Simulation summary

Cd₂HgZn₃S₆ (space group P3m1), substitutional As impurity at the S site (AsS) (next to 1 Hg and 3 Zn), 1 in 18 by HSE -> calculated energy gap between occupied and unoccupied states 0.000 eV
CrAu₈ (space group I4/mmm) by r2SCAN+rVV10 (remark: doubtful: it includes the strain energy of another functional's geometry) -> formation energy -0.03 eV/atom
V₄AuCuC₂ (space group P6̄m2), substitutional Zn impurity at the Cu site (Zn_Cu), 1 in 4 by r²SCAN -> energy of substitution -0.62 eV
Sr₄Zn₃SF₁₃ (space group P1), far pair by MACE-MPA-0 (machine-learned potential) -> binding energy E_b of the defect pair (negative for attraction) -0.058 eV
Ti₂HgCl₄ (space group P1̄), substitutional S impurity at the Cl site (SCl) (site 2 of 2), 1 in 16 by N12 (remark: doubtful: it includes the strain energy of another functional's geometry) -> energy of substitution 0.87 eV
CsHgBrI₂ (space group P2₁/m), (100) surface plane, 7.8 Å film by HISS -> electron affinity χ 2.86 eV
BaSrZnSeO₆ (space group F4̄3m) by MACE-MPA-0 (machine-learned potential) -> formation energy -1.89 eV/atom
Zr3MoN6 (space group Cmc21) by GGA-PBEsol (remark: doubtful) -> hole eff. mass (directional harmonic avg.) 1.764 m₀
InGa₂P₂Sb (space group Imm2), substitutional Se impurity at the P site (SeP) (next to 4 Ga), 1 in 10 by r2SCAN+rVV10+SOC (remark: doubtful: it includes the strain energy of another functional's geometry) -> energy of substitution 0.39 eV
Cs₂AgCuO₄ (space group Amm2) by GGA-PBEsol (remark: doubtful) -> m_e* 2.94 m₀
Ta₃Ni₂ (space group I4/mmm), (110) surface plane, 8.9 Å film by GGA-PBEsol -> surface energy σ 2.63 J/m2
ZrNbSb (space group Fmmm) by HSE -> elastic-constant Debye temperature T_D 287.5 K
La₃Au₃AsP₂H₃ (space group R3) by r²SCAN -> isotropic aggregate V_S 2.348 km/s, elastic-constant Debye temperature T_D 295.9 K
Ca₂IrSn₈ (space group P4/mmm), substitutional Sr impurity at the Ca site (SrCa), 1 in 8 by DFT-LDA -> near-Fermi-level density of states (DOS, window half-width ≈ 0.4 eV) 0.412 states/eV per atom
Mg2CdZn2Se5 (space group R3m), (11-20) surface, 6.2 Å film by HSE -> calculated minimum direct band gap 2.961 eV
MnFeAu₈Zn₆ (space group I4/mmm) by r2SCAN-L -> net magnetic moment μ 0.45 μB/atom
Ta₃Al (space group Cmcm) by HSE -> calculated band gap 0.00 eV [measured: Ta3Al (phase not stated): band gap = 0 eV (metallic, no gap)]
RuCo₂PtAl₄, film, in (112̄0) orientation,, about 8 Å thick ({110} on the underlying cubic axes), with Ge for the outermost Al by HSE -> near-Fermi-level density of states (DOS, window half-width ≈ 0.2 eV) 0.355 states/eV per atom
KNaMnH₆ (space group F4̄3m) by vdW-DF-cx+SOC -> net magnetic moment μ 0.33 μB/atom
Li3CuCl4 (space group R3m), (11-20) surface, 7.6 Å film by GGA-PBEsol -> IP 5.19 eV
BaSr₂Sc₂O₆ (space group I4/mmm) by SevenNet-l3i5 (machine-learned potential) -> single-crystal elastic constant C44 45.47 GPa, Hill-averaged Poisson ratio 0.305, isotropic aggregate V_P 5.771 km/s, isotropic aggregate V_S 3.059 km/s, elastic-constant Debye temperature T_D 401.5 K
Li₂BaMg₂Si₂ (space group R3̄m), substitutional Cd impurity at the Li site (CdLi), 1 in 14 by GGA-PBEsol -> energy of substitution 0.30 eV
Zr3Ag (space group Pm-3n), Cd substituting for Ag, 1 in 8 by vdW-DF2 -> near-Fermi-level density of states (DOS, window half-width ≈ 0.4 eV) 1.190 states/eV per atom
Mn₅Ge₃ (space group Im3̄m) by HSE (remark: doubtful: it includes the strain energy of another functional's geometry) -> formation energy 0.59 eV/atom